DFT results

## monoclinic BiGdO3 in Cm, No. 8
r2SCAN and HSE06 results
maximum squared thickness-shear coupling factor: 21.5 %
largest effective transverse piezoelectric coefficient of a clamped film: 1.04 C/m²
(e31,f²/ε)_max: 6.5 GPa

## tetragonal SnPtO4 in I41md, No. 109
DFT-r2SCAN results
maximum squared thickness-shear coupling factor: 0.0 %
largest effective transverse piezoelectric coefficient of a clamped film: 0.12 C/m²
(e31,f²/ε)_max: 0.16 GPa

## rhombohedral ErFe3B4O12 in R32, No. 155
r2SCAN+U and HSE06 results
maximum squared thickness-shear coupling factor: 8.2 %
largest effective transverse piezoelectric coefficient of a clamped film: 1.34 C/m²
(e31,f²/ε)_max: 15.5 GPa

## rhombohedral Al2Zn3SeS5 in R3, No. 146
DFT-r2SCAN results
maximum squared thickness-shear coupling factor: 0.9 %
largest effective transverse piezoelectric coefficient of a clamped film: 0.20 C/m²
(e31,f²/ε)_max: 0.56 GPa